{"formula": "As hopping along Si⁰-Si³⁺-O at a Si(110)/SiO2 interface, model A (entry 43: Si-Si 2.37 Å, Si-O-Si 145°) at -1.2% strain", "xc": "r2SCAN (CP2K, relaxed, spin orbit: False, test path: True)", "net energy change on hopping [eV]": 1.48, "diffusion barrier [eV]": 2.94}
{"formula": "Sn_Si defect coordinated to 3 Ti and 3 Si at site 4 in plane 2 of Si/a-Ti0.50Si0.50 junction sample 16", "xc": "HSE06 + spin-orbit coupling", "bulk-to-site segregation energy [eV]": -0.702, "Φ_Bn shift [eV]": -0.0313}
{"formula": "Se_Si in the film at the a-Ti0.50Si0.50/Si interface (wide sample 8, site 3, coordination: 6 Ti, 1 Si)", "xc": "a tunnelling model on HSE06 + spin-orbit coupling", "base-10 logarithm of the contact resistivity in Ω·cm²": -8.94}
{"formula": "Σ17(410) copper grain boundary with sulfur replacing the host atom at the roomy site", "xc": "LDA (CP2K, unrelaxed, minimal basis, transmission mesh ang: 130)", "specific GB resistivity γ [fΩ m²]": 0.5545}
{"formula": "O hopping along Si²⁺-O-Si⁴⁺ at a Si(001)/SiO2 interface, model B (across 30: Si-O-Si 160°)", "xc": "PET-MAD (a learned potential)", "net energy change on hopping [eV]": 0.000122, "diffusion barrier [eV]": 0.46}
{"formula": "Sb_Si defect coordinated to 1 Ti and 4 Si at site 4 in plane 3 of Si/a-Ti0.50Si0.50 junction sample 1", "xc": "r2SCAN (VASP, relaxed)", "bulk-to-site segregation energy [eV]": -0.844, "Φ_Bn shift [eV]": 0.126, "extra volume due to the impurity atom [Å^3]": 7.84}
{"formula": "C in a void of the film (site 1, with 1 Ti as neighbours) at a contact of amorphous Ti0.50(Si,Ge)0.50 on Si0.5Ge0.5, wide sample 9", "xc": "r2SCAN (VASP, relaxed)", "bulk-to-site segregation energy [eV]": 0.653, "Φ_Bn shift [eV]": -0.0882, "extra volume due to the impurity atom [Å^3]": -0.849}
{"formula": "B-doped a-Ti0.50Ge0.50/Ge contact (sample 1, dopant on Ge site 8 in the film, coordination 5 Ti + 2 Ge)", "xc": "r2SCAN (VASP, relaxed)", "bulk-to-site segregation energy [eV]": -0.499, "Φ_Bn shift [eV]": -0.0592, "extra volume due to the impurity atom [Å^3]": -7.82}
{"formula": "B migration along the Si⁰-Si³⁺-O path at a rough Si(001)/SiO2 interface under +6.0% strain (entry 19, Si-Si bond length 2.35 Å, Si-O-Si angle 140°)", "xc": "PET-MAD (a learned potential)", "formation energy (reference: atom in c-Si) [eV]": 1.29, "diffusion barrier [eV]": 1.40}
{"formula": "the insertion of Al(SiH3) into H3Si-PH2", "xc": "OrbMol (a learned potential, on PBE0 structures)", "well depth of the reactant complex [kJ mol⁻¹]": 19.96, "insertion activation energy ΔE‡ [kJ mol⁻¹]": 102.21, "energy of reaction [kJ mol⁻¹]": -134.40}
{"formula": "a Σ3 twist (110) grain boundary in Mo with S for its roomy atom and S for its tight atom, in a 2-fold cell", "xc": "LDA (SIESTA, unrelaxed, basis: double-ζ polarised)", "specific GB resistivity γ [fΩ m²]": 1.007}
{"formula": "Σ11(113) grain boundary in iridium with silicon occupying interstitial position 1", "xc": "LDA (SIESTA, on a learned potential's structure, basis: double-ζ polarised, transmission mesh ang: 180)", "specific GB resistivity γ [fΩ m²]": 0.6878}
{"formula": "a-Ti0.50(Si,Ge)0.50/Si0.5Ge0.5 (contact sample 17, dopant: In on Ge, plane 2, site 3, NN: 2 Ge, 2 Si)", "xc": "r2SCAN (our DFT code, unrelaxed, spin orbit: False)", "bulk-to-site segregation energy [eV]": -0.43, "Φ_Bn shift [eV]": 0.376}
{"formula": "H3Si-OSi(OH)3", "xc": "MP2 (PySCF, basis: jun-cc-pV(Q+d)Z)", "bond energy E(Si–O) [eV]": 6.080, "reaction energy with atomic fluorine [eV]": -0.726}
{"formula": "sulfur dopant replacing silicon at site 1 of plane 1, next to 2 Ti, 2 Ge and 1 Si atoms, at the interface between Si0.5Ge0.5 and amorphous Ti0.50(Si,Ge)0.50 (sample 10)", "xc": "a tunnelling model on r2SCAN (VASP, relaxed)", "base-10 logarithm of the contact resistivity in Ω·cm²": -9.19}
{"formula": "oxygen adsorbed on Ag(111) after dosing 30 L O2 at 400 K", "xc": "kinetic Monte Carlo on BEEF-vdW (VASP)", "oxygen surface coverage [ML]": 0.00}
{"formula": "O on Be–Co–Be(0001) under +6.5% strain", "xc": "PET-MAD (a learned potential)", "ΔE_ads(O, θ = 1/4 ML) [eV]": -5.57, "differential E_ad of O (θ from 1/4 to 1/2 ML) [eV]": -5.59, "adsorption energy of oxygen on increasing the coverage from 1/2 to 1 ML [eV]": -4.87, "O–surface stretching frequency at 1/4 ML [cm-1]": 476}
{"formula": "Σ13(510) CSL boundary in Cu whose atomic site of large local volume is vacant", "xc": "PET-MAD (a learned potential)", "segregation energy per point defect [eV]": 0.0653, "specific grain-boundary energy [J m⁻²]": 1.55, "GB excess volume [Å]": 0.622}
{"formula": "amorphous Ti0.33(Si,Ge)0.67 contact to Si0.5Ge0.5 with Ge replaced by As at film site 5 (neighbouring atoms 3 Ti, 2 Ge and 1 Si, sample 4)", "xc": "HSE06 + spin-orbit coupling", "bulk-to-site segregation energy [eV]": -1.31, "Φ_Bn shift [eV]": -0.0712}
{"formula": "O on Al–Ag–Al(111) under +7% strain", "xc": "BEEF-vdW (VASP, free layers: 2, k points: 12, layers: 4)", "ΔE_ads(O, θ = 1/4 ML) [eV]": -4.20, "differential E_ad of O (θ from 1/4 to 1/2 ML) [eV]": -4.51}
{"formula": "Ir Σ11(113) GB + P_Ir at the loose site", "xc": "r2SCAN meta-GGA", "segregation energy per point defect [eV]": -1.67, "specific grain-boundary energy [J m⁻²]": -1.58, "GB excess volume [Å]": 1.30, "specific GB resistivity γ [fΩ m²]": 1.305}
{"formula": "C-decorated (10-11) grain boundary of Ru (interstitial site no. 1)", "xc": "LDA (SIESTA, on a learned potential's structure, single-ζ)", "specific GB resistivity γ [fΩ m²]": 0.6212}
{"formula": "oxygen chemisorbed on a one-atom-thick vanadium overlayer on the (111) face of rhodium at +1.5 percent strain", "xc": "r2SCAN (our DFT code)", "ΔE_ads(O, θ = 1/4 ML) [eV]": -6.20, "differential E_ad of O (θ from 1/4 to 1/2 ML) [eV]": -5.27, "adsorption energy of oxygen on increasing the coverage from 1/2 to 1 ML [eV]": -4.21, "O–surface stretching frequency at 1/4 ML [cm-1]": 527}
{"formula": "monolayer Pt/Ru(0001) surface with oxygen adsorbed from 100 L of O2 at 300 K", "xc": "the mean of r2SCAN and BEEF-vdW", "differential O adsorption energy at the final coverage [eV]": -0.368, "average adsorption energy E_ads per oxygen adatom [eV]": -0.309}